DFT results

a BaIrGa2(11-20) slab (#166) (slab thickness = 8.6 Å) was studied in vdW-DF3-opt1 (remark: doubtful: it includes the strain energy of another functional's geometry), where its surface energy γ equals 1.09 J/m^2.
Within PET-OMat-S (machine-learned potential), a Nb4VMn5(110) slab (#123) (slab thickness = 4.2 Å) is found to have a surface energy γ of 2.23 J/m^2.